Calculated properties

crystal  case  method  remark  isotropic ²⁷Al hyperfine coupling a [MHz]  axial ²⁷Al hyperfine coupling b (A∥ = a + 2b) [MHz]
wurtzite AlN  O–Zn complex (O_N–Zn_Al), charge +1, spin 1/2, about Cs symmetry, nucleus: Al with 4 N at 1.87 to 1.91 Å, 1.91 Å from the atom with the most spin  r²SCAN on HSE06 geometries  the isotropic part lacks core polarization  -17.8  0.99